Computed values

Crystal & Symmetry & Method & Result & experiment \\
\hline
Pr$_{2}$CuGaO$_{6}$ & P2$_{1}$/c, monoclinic & DFT-HSE06 & volume per atom 12 A^3/atom & - \\
Re$_{7}$Os$_{2}$B$_{3}$ & P$\bar{6}$m2, hexagonal & DFT-r2SCAN & bulk modulus B$_{0}$ 386 GPa & - \\
Magnéli phase V$_{4}$O$_{7}$ & - & DFT-HSE06 & theoretical lowest direct bandgap 1.54 eV; crystallographic density D$_{x}$ 4.75 g cm⁻³ & band gap = 0.15 eV \\
Na2GeO2Te & P21 & DFT-r2SCAN & magnetic moment per atom 0.0 μB/atom & - \\